First-principles data

| Crystal | System | Functional | Remark | Stable charge with the Fermi level at the VBM of InP [e] | Stable charge with the Fermi level at the CBM of InP [e] |
|---|---|---|---|---|---|
| H_i in the interface region of Al2O3 on In-terminated InP(001) | 1.7 Å into the InP from interface 2, the lower cation-terminated (001) face of InP against Al2O3, bonded to 1 P at charge +1, bonded to 1 P at charge -1 | HISS | one site in one model; shallow levels aren't counted; its depth differs with its charge | 1 | -1 |